According to DFT (PBE), In4B3P7 (Cm) has a volumetric mass density of 4.419 g/cc, an average nearest-neighbor distance of 2.177 Å, an a-axis lattice constant of 16.84 Å, a unit cell dimension b of 3.693 Å, a lattice parameter c of 9.291 Å and a cell angle beta (conventional cell) of 112.8 deg.
At the DFT (PBEsol) level, CsS2 (I4/mmm) shows a volumetric mass density of 3.295 g/cc, an average nearest-neighbor distance of 2.421 Å, an a-axis lattice constant of 4.818 Å, a lattice parameter c of 8.556 Å and an average S-site bond length (first coordination sphere) of 1.989 Å.
According to DFT-LDA, ordered Cd0.5Hg0.5Se0.5Te0.5 (Pmm2) has a volumetric mass density of 7.072 g/cc, an average nearest-neighbor distance of 2.673 Å, an a-axis lattice constant of 4.426 Å, a unit cell dimension b of 4.431 Å, a lattice parameter c of 6.221 Å and an avg. NN distance at the Hg site (4 neighbors) of 2.716 Å.
According to DFT (PBEsol), CaPbZrTiO6 (P4mm) has a volumetric mass density of 6.146 g/cc, an average nearest-neighbor distance of 2.050 Å, an a-axis lattice constant of 3.951 Å, a lattice parameter c of 8.347 Å and an avg. NN distance at the Ca site (12 neighbors) of 2.799 Å.
At the DFT (PBE) level, W6HgSiSe6 (P-6) shows a volumetric mass density of 10.09 g/cc, an average nearest-neighbor distance of 2.701 Å, an a-axis lattice constant of 8.685 Å, a lattice parameter c of 4.550 Å and an avg. NN distance at the Hg site (12 neighbors) of 3.410 Å.
According to DFT (PBEsol), fluorite-type CoSi2 (Fm-3m) has a volumetric mass density of 5.098 g/cc, an average nearest-neighbor distance of 2.301 Å, an a-axis lattice constant of 5.313 Å and an avg. NN distance at the Co site (8 neighbors) of 2.301 Å. When CoSi2 (Fm-3m) is measured, the density is 4.94 g/cm³ (fluorite, pycnometry) and a = 5.356 Å (CaF2 structure, 298 K).
According to r2SCAN meta-GGA, ordered MoGe0.5Si1.5 (Aem2) has a volumetric mass density of 6.997 g/cc, an average nearest-neighbor distance of 2.591 Å, an a-axis lattice constant of 9.150 Å, a unit cell dimension b of 4.574 Å, a lattice parameter c of 7.910 Å and an avg. NN distance at the Mo site (10 neighbors) of 2.635 Å.
At the DFT (PBEsol) level, CoPtAgAl (F-43m) shows a volumetric mass density of 11.58 g/cc, an average nearest-neighbor distance of 2.626 Å, an a-axis lattice constant of 6.064 Å and an avg. NN distance at the Co site (8 neighbors) of 2.626 Å.